Within transition-state theory on HSE06-D3(BJ)//r2SCAN+rVV10, the reaction O-HfCl3* + MeOH → O-HfCl2(OMe)* + HCl (co-reactant's ligand exchange; following O-H* + HfCl4 → O-HfCl3* + HCl; the grafted Hf is bonded to one O and one OH of the surface) on low-cristobalite SiO2(101) with 4.9 single silanol groups per square nanometre (lateral cell area of 1.63 nm²) (remark: r2SCAN+rVV10 missed its lab check on barriers; the products lie above the transition state) is found to have a log10 k (s⁻¹) for barrier crossing from the adsorbed state, 400 °C of 5.5. The reaction CH3* + H* → CH4(g) (recombinative desorption) at two neighbouring top atoms (B-CH3 and Ga-H) on otherwise H-terminated GaN(0001) (θ_H = 0.75 ML, cell area 1.05 nm²) was studied in transition-state theory on HSE06-D3(BJ)//r2SCAN+rVV10 (remark: r2SCAN+rVV10 missed its lab check on barriers), where its log10(k/s⁻¹) from an intermediate at 700 °C equals 0.8, its log10(k/s⁻¹) from an intermediate at 900 °C equals 3.0 and its log10(k/s⁻¹) from an intermediate at 1100 °C equals 4.5.